{"compound": "gaseous NI2", "system": "name: nitrogen diiodide", "method": "binary-encounter-Bethe (BEB) theory on Hartree-Fock orbitals with an ωB97M-V threshold", "remark": "this method missed its lab check; its ionization threshold is unsure", "total electron-impact ionization cross section at the peak [Å²]": 11.6}
{"compound": "gaseous SnH(OH)3", "system": "name: hydridotrihydroxotin", "method": "binary-encounter-Bethe (BEB) theory on G0W0 levels//ωB97X-D3(BJ)", "remark": "this method missed its lab check", "total electron-impact ionization cross section at the peak [Å²]": 9.87}